{"compound": "Sc4Ag", "space_group": "C2/m", "method": "DFT-r2SCAN", "Sc 3d electron count per atom (filled states)": 1.9, "normalized first moment of the occupied Sc 3d projected density of states about EF [eV]": -0.92, "Ag 4d electron count per atom (filled states)": 9.7, "normalized first moment of the occupied Ag 4d projected density of states about EF [eV]": -5.45}
{"compound": "PuO(CO3)", "space_group": "P63/mmc", "method": "r2SCAN+U", "O 2p electron count per atom (filled states)": 4.6, "DOS-weighted average of E − E_VBM over occupied O 2p states [eV]": -3.72}
{"compound": "CaCeN2", "space_group": "I41/amd", "method": "DFT-r2SCAN", "Ce 5d electron count per atom (filled states)": 1.9, "DOS-weighted average of E − E_VBM over occupied Ce 5d states [eV]": -1.79, "Ce 4f electron count per atom (filled states)": 0.9, "DOS-weighted average of E − E_VBM over occupied Ce 4f states [eV]": -0.71, "N 2p electron count per atom (filled states)": 4.2, "DOS-weighted average of E − E_VBM over occupied N 2p states [eV]": -1.19}
{"compound": "V2O2IBr", "space_group": "Pmm2", "method": "r2SCAN+U+rVV10", "Br 4p electron count per atom (filled states)": 5.4, "DOS-weighted average of E − E_VBM over occupied Br 4p states [eV]": -3.39}
{"compound": "BiCr4Se8", "space_group": "R-3m", "method": "DFT-r2SCAN", "Bi 6s electron count per atom (filled states)": 1.9, "normalized first moment of the occupied Bi 6s projected density of states about EF [eV]": -11.07, "Bi 6p electron count per atom (filled states)": 2.1, "Cr 3d electron count per atom (filled states)": 4.7, "normalized first moment of the occupied Cr 3d projected density of states about EF [eV]": -2.07, "Se 4p electron count per atom (filled states)": 4.6}
{"compound": "Ti3V2Ga3", "space_group": "Immm", "method": "DFT-r2SCAN", "Ga 4p electron count per atom (filled states)": 2.5, "normalized first moment of the occupied Ga 4p projected density of states about EF [eV]": -2.76}
{"compound": "PdGeIrO6", "space_group": "P-31c", "method": "DFT-r2SCAN", "Ir 5d electron count per atom (filled states)": 6.4, "normalized first moment of the occupied Ir 5d projected density of states about EF [eV]": -4.21, "O 2p electron count per atom (filled states)": 4.9, "normalized first moment of the occupied O 2p projected density of states about EF [eV]": -4.46}
{"compound": "Sc2AuSi2", "space_group": "P4/mbm", "method": "DFT-r2SCAN", "Sc 3d electron count per atom (filled states)": 2.0, "normalized first moment of the occupied Sc 3d projected density of states about EF [eV]": -1.98, "Au 5d electron count per atom (filled states)": 9.5, "normalized first moment of the occupied Au 5d projected density of states about EF [eV]": -5.56, "Si 3p electron count per atom (filled states)": 3.2, "normalized first moment of the occupied Si 3p projected density of states about EF [eV]": -3.57}